barium magnesium zirconium oxide BaMgZr2O6 (I-42m) | DFT-HSE06 | computed bandgap 5.3 eV
Ti7NbMo2Ni2 intermetallic (I4mm) | DFT-HSE06 | computed bandgap 0.0 eV
BaCdOPo (P63mc), (11-20) surface, 8.9 Å film | r2SCAN+D4 | computed bandgap 2.1 eV
In5N2As2Sb (Cm), (010) surface, 8.0 Å film | DFT-HSE06 | computed bandgap 1.2 eV
Ba2Zn3TlSn4 intermetallic (P-4m2) | r2SCAN+SOC | computed bandgap 0.0 eV
TiZnGa intermetallic, slab cut parallel to the (11-20) plane, about 8 Å thick, with aluminum in place of the outermost gallium | DFT-HSE06 | computed bandgap 0.0 eV
Pd2In3 intermetallic (P-3m1), (11-20)-oriented surface, 4.5 Å thin film | DFT-r2SCAN | computed bandgap 0.0 eV
sellaite (MgF2), (110)-oriented surface, 16.4 Å thin film | DFT-HSE06 | computed bandgap 8.2 eV; vs experimental value: bulk MgF2 (P42/mnm): optical gap 11.8 eV (single crystal, approximate one-photon absorption edge)
Cs2HfCl4Br2 (C2/m) | HISS+SOC | computed bandgap 5.5 eV
strontium nickel silicide SrNiSi3 (I4mm), (100)-oriented surface, 6.2 Å thin film | DFT-HSE06 | computed bandgap 0.0 eV
Zr2Ru3PdSi3 (Amm2) | HSE12 | computed bandgap 0.0 eV
yttrium gallium scandium nitride YGa2ScN4 (Pmm2) | DFT-PBEsol | computed bandgap 1.2 eV